Computed values

| Crystal | Symmetry | System | Functional | Remark | Result | experiment |
|---|---|---|---|---|---|---|
| tetragonal (P42/nmc) phase of HfO2 doped with Er on 12.5% of cation sites, with 3.12% of the O sites vacant for charge compensation | - | stress-free, Hf28Er4O62 SQS supercell, one configuration | PBEsol | not checked against measurements; the tetragonal cell is distorted, and is tetragonal only on average | shortest edge of the pseudocubic cell 5.096 Å; middle edge of the pseudocubic cell 5.098 Å; longest edge of the pseudocubic cell 5.122 Å | - |
| Mo2N (dimolybdenum nitride) | I41/amd, No. 141 | Ag at an interstitial site (Ag_i) | optB86b-vdW on r²SCAN geometries | not checked against measurements; the host's order may not be its lowest; the perfect host can distort, which makes this less sure; a lower, rearranged form of the interstitial may be missing | solution energy (against bulk Ag) 5.48 eV | - |
| (0001)-oriented α-quartz (SiO2) with 9.7 × 10¹⁴ geminal surface hydroxyls per cm² | - | etch step (*O)2SiF2 + CH2F2(g) → (*O)SiF3 + *OCH2F (CH2F2 breaking the Si-O back bond), periodic slab with a lateral area of 1.44 nm² | HSE06-D3(BJ)//r²SCAN+rVV10 with a ωB97M-V cluster correction | not checked against measurements | adsorption energy before reaction (negative if bound) -0.33 eV; reaction energy (from the separated reactants to the product) 1.46 eV | - |
| the aqueous equilibrium [WOF3(OH)(H2O)] + HF ⇌ [WOF4(H2O)] + H2O | - | - | ωB97M-V/SMD//B3LYP-D4 with 12 explicit outer waters | not checked against measurements, and ωB97M-V/SMD's mean absolute error on binding constants is 1.8 log units | log10 of the equilibrium constant at 25 °C -4.8; standard Gibbs energy of reaction at 25 °C 27.1 kJ/mol | - |
| a-InGaZnO4 at a low density of 5.24 g/cm³ | - | In atom (bonded to 5 O and 1 H; to 5 O without the defect; 2.17 Å from the defect) at an O vacancy holding two H (charge 0; as two H on metals; the missing O was bonded to 2 In and 2 Zn; nearest metals Zn at 2.1 Å, In at 2.2 Å, Zn at 2.6 Å, In at 3.2 Å and Ga at 3.4 Å) | r2SCAN | not checked against measurements; a learned potential made the glass; includes a lasting rearrangement of the glass; with the core hole its sign may differ | initial-state In 1s binding-energy shift (relative to its element's mean in the defect-free film) 0.27 eV; initial-state In 1s binding-energy shift (relative to the same atom without the defect) -0.08 eV | - |
| formation of AlI* and N(CH3)2* from Al(N(CH3)2)I* on the Al3Ta(110) surface terminated by aluminum | - | - | harmonic transition-state theory on optB88-vdW//rev-vdW-DF2 | the same calculation in rev-vdW-DF2 missed its lab check on barriers | log10 of the forward rate constant in s⁻¹ (200 °C) 1.5; log10 of the forward rate constant in s⁻¹ (300 °C) 3.5; log10 of the forward rate constant in s⁻¹ (400 °C) 5.0 | - |
| isolated P⁰–Ag⁰ atom pair | - | lowest state identified, atoms colliding head-on, vs. initial relative kinetic energy | scalar-relativistic Hartree-Fock | not checked against measurements | distance of closest approach (at 1 eV) 2.002 Å; distance of closest approach (at 3 eV) 1.821 Å; distance of closest approach (at 10 eV) 1.555 Å; distance of closest approach (at 30 eV) 1.287 Å; distance of closest approach (at 100 eV) 1.014 Å; distance of closest approach (at 300 eV) 0.791 Å | - |
| gas-phase reaction InH2(NMe2) → InH + HNMe2 | - | - | r²SCAN-D4//PBE0-D3(BJ) | not checked against measurements | activation enthalpy at 298 K (one step) 174.8 kJ/mol | - |
| beta-gallium oxide | C2/m, No. 12 | Ba incorporated on the Ga sublattice (Ba_Ga), at the 4i position with 4 O nearest neighbours at 1.85 Å on average | r2SCAN | the spin is unsure | unpaired electrons (charge +2) 1; unpaired electrons (charge 0) 1; unpaired electrons (charge -1) 0.0; local moment on the Ba atom (charge +2, in its PAW sphere) 0.00 μB | - |
| TiN | Fm-3m | (153) surface, unreconstructed, vicinal to N-ended (111), lowest-energy edge termination in PBEsol at midway chemical potentials, whose least coordinated atom is N with 3 neighbours, with 1 fewer N atom per period than the crystal and its terraces would have | r²SCAN+rVV10 on rescaled PBEsol geometries | not checked against measurements | surface energy (chemical potentials midway between the pure elements' limits) 2.81 J/m² | - |
| bare β-Si3N4(0001) | - | C atom (in C3H9Si; bonded to 3 H and Si; C-Si 1.86 Å) of the adsorbed product of the step SiMe3(NMe2) → SiMe3* + NMe2*, coverage 0.67 per nm² | HSE06 ΔSCF on r²SCAN+rVV10 geometries | not checked against measurements; the surface is metastable, as it has a lower form; the product may have lower forms | core-level C 1s binding-energy shift (relative to C bonded to 3 H and Si in gaseous SiMe3(NMe2)) -0.52 eV | - |
| SiH(NMe2)3 adsorbed on bare Pt(111) | - | non-dissociative adsorption, θ = 0.94 nm⁻² | vdW-DF2 | at best metastable, as a reacted form is lower in r2SCAN+rVV10 | shortest bond from adsorbate H to surface Pt 1.74 Å | - |
| ordered InAs0.25P0.75 | P-43m, No. 215 | C at an interstitial site (C_i), ordered phase of the alloy | DD-RSH-CAM | a charge may not be stable; a lower state may be missing; this method missed its lab check | highest stable charge 2 e | - |
| phosphorus segregated at the Mo(110)∥Si-terminated 3C-SiC(111) coincidence interface | - | one solute per 0.84 nm² of interface, lattice-matched at 6:5 surface cells with a 19.5° twist, mismatch strain of 2.3% and 0.2% taken up by SiC | r2SCAN | not checked against measurements; an idealized interface, with no sites tried inside the SiC | segregation energy from a substitutional site in bulk Mo (negative if bound) (most stable site) -1.27 eV | - |
| gaseous AlH(AsH3)⁻ | - | doublet, rearranged, anion of: (arsine)hydridoaluminium | ωB97X-D3(BJ) | - | shortest Al-H distance 1.630 Å; Al-As distance 2.502 Å | - |
| F-atom loss on electron ionization of gaseous ZrOF (products: ZrO⁺ + F + 2 e⁻) | - | - | r²SCAN-D4//ωB97X-D3(BJ) | not checked against measurements | thermochemical threshold energy at 0 K 13.18 eV | - |
| Ti(N(CH3)2)2Cl2 + AlH(CH3)2 → Ti(N(CH3)2)2Cl + AlH(CH3)2Cl (all species adsorbed on Al3Ti(110), Al termination) | - | - | optB88-vdW//rev-vdW-DF2 | this method puts whole depositions too far uphill | reaction energy (each species adsorbed separately) 0.04 eV | - |
| gas-phase ion-pair formation e⁻ + AsH(vinyl) → AsH⁻ + C2H3⁺ + e⁻ | - | - | r²SCAN-D4//ωB97X-D3(BJ) | not checked against measurements | thermochemical threshold energy at 0 K 10.63 eV | - |
| w-GaN:La with La at 33.3% of cation sites | - | film orientation (0001), +1% biaxial strain, single quasi-random Ga32La16N48 supercell, lowest unconstrained path located for switching 48 formula units | r²SCAN+rVV10 | - | volume per cation site (at the transition state) 28.51 Å³; c/a ratio (at the transition state) 1.582; theoretical band gap (at the transition state) 1.53 eV | - |
| silicon-I | - | Sc at an interstitial site (Sc_i), most stable geometry for each charge state | HSE06 | the spin is unsure; a charge isn't stable at this strain | transition level above the valence band top at +2% biaxial strain in the (001) plane in the most favourable orientation (+1/0) 0.837 eV | - |
| hydrolysis of the Ge–Si bond in the SiGe cluster model Ge(OH)3-SiH3 by H2O in aqueous solution | - | associative pathway in pure water, 3 extra explicit H2O | LC-ωPBE-D3(BJ)/SMD//B3LYP-D4 | this method missed its lab check; ωB97M-V's barriers for Ge and SiGe are far above those from measured etch rates | Gibbs energy barrier at 25 °C (largest rise from the reactants or any minimum reached first) 181.9 kJ/mol; log10 of the Eyring rate per bond in s⁻¹ (25 °C, in pure water) -19.1 | - |
| NiB (nickel monoboride) | Cmcm, No. 63 | - | optB88-vdW//rev-vdW-DF2 | not checked against measurements | formation energy -0.19 eV per atom | formation enthalpy = -46.4 kJ/mol (orthorhombic, 298 K) |
| a-InGaZnO (In:Ga:Zn = 1:3:6) | - | Zn atom (bonded to 4 O; 2.68 Å from the defect) at interstitial H (charge -1; as a hydroxyl; nearest metals Zn at 2.4 Å, Zn at 2.7 Å, In at 2.7 Å, In at 2.7 Å and In at 2.8 Å) | LAK on r²SCAN geometries | such values missed their lab check; a learned potential made the glass; metals trap two of the electrons, and in HSE06 such forms are almost never as stable as charge +1; includes a lasting rearrangement of the glass | quadrupole coupling C_Q of ⁶⁷Zn 14.1 MHz | - |
| Gd/F co-substituted polar orthorhombic ZrO2, Gd at 6.25% of the cation sublattice and F at 3.12% of the anion sublattice | - | zero stress, single Zr30Gd2O62F2 SQS, single domain, axis 1 ∥ long axis, axis 3 ∥ P (fluorite reference) | r²SCAN+rVV10 | not checked against measurements | piezoelectric constant e33 -1.58 C/m²; piezoelectric constant e31 -1.58 C/m²; piezoelectric constant e32 -1.75 C/m²; piezoelectric constant e15 -0.23 C/m²; piezoelectric constant e24 0.76 C/m² | - |
| reaction SiH4* → SiH3* + H* on Ni/Si-terminated NiSi(111) precovered with 1.3 (Cp) per nm² | - | simulation cell of 1.54 nm² in the surface plane | r²SCAN+rVV10//rev-vdW-DF2 | the same calculation in rev-vdW-DF2 missed its lab check on clean surfaces' barriers; the barrier may be too low, as DFT didn't follow the whole path; the top lies below the separated reactants or products | reverse activation barrier from the separately adsorbed products 1.43 eV; energy of the transition state relative to the gas-phase reactant -0.31 eV | - |
| zinc-blende GaP | F-43m | As on Ga's site, charge +2, no free-carrier scattering, 1e20 defects/cm³ | PBEsol (partly with r²SCAN force constants) + T-matrix and Boltzmann transport | the same calculation in r2SCAN missed its lab check on dopants that give free carriers; the defect's scattering is probably a little low | lattice thermal conductivity at 200 K 115 W/(m K); lattice thermal conductivity at 400 K 53.2 W/(m K); lattice thermal conductivity at 600 K 33.1 W/(m K) | - |
| surface reaction BH2OC(CH3)(CHC(CH3)(O))_ads → acac_ads + BH2_ads on Rh(111) | - | acac: acetylacetonate | harmonic transition-state theory on RPBE//rev-vdW-DF2 | - | log10 of the backward rate constant in s⁻¹ (300 °C, per site at unit coverages) 7.2; log10 of the reaction probability per collision from the gas (300 °C) -12.9 | - |
| hexagonal lanthanum oxide | - | H–O defect pair (H_i–O_i), charge 0, spin 1/2, about Cs symmetry, nucleus: La with 7 O at 2.30 to 3.00 Å and 1 H at 2.70 Å, 2.54 Å from the atom with the most spin, mean of 2 alike | PBEsol on HSE06 geometries | this charge is never the stable one; the isotropic part lacks core polarization | isotropic ¹³⁹La hyperfine coupling a -18.1 MHz; axial ¹³⁹La hyperfine coupling b (A∥ = a + 2b) -0.43 MHz | - |
| TaMoN | P4/nmm, No. 129 | cell and coordinates from the r²SCAN meta-GGA | LAK | the lattice has imaginary phonons at 295 K in one or more functionals | product ρλ of resistivity and mean free path (constant mean free path, along a) 9.43 ×10⁻¹⁶ Ω m²; product ρλ of resistivity and mean free path (constant mean free path, along c) 88.7 ×10⁻¹⁶ Ω m²; product ρλ of resistivity and mean free path (constant mean free path, from the conductivity's mean over directions) 13.4 ×10⁻¹⁶ Ω m² | - |
| aqueous [Pd(C2H3N3)(OH)(H2O)2]⁺ | - | square planar, singlet, ligand bound by 1 ring N, protonated at ring N; ligand, in any protonation state: 1,2,4-triazole | ωB97M-V/SMD//B3LYP-D4 with 12 explicit outer waters | - | total intrinsic atomic orbital charge on the outer waters 0.15 e | - |
| Ir(111) (clean surface) | - | Cl atom (bonded to 3 Ir of the surface; one of 2 alike) of the adsorbed product of the step TiCl3* → TiCl2* + Cl* (earlier: TiCl4 dissociates at its bond to Cl), θ = 0.98 nm⁻² | PBEsol ΔSCF on r²SCAN+rVV10 geometries | its lab check passed, but had no case like this; the product may have lower forms | core-level Cl 2p3/2 binding energy (from the Fermi level, calibrated to one measured line) 198.84 eV | - |
| w-Al0.67Sc0.33N:In with In at 16.7% of cation sites | - | stress-free, Al24Sc16In8N48 SQS supercell, one configuration | HSE06 | - | longitudinal sound speed along c at open circuit 7.79 km/s | - |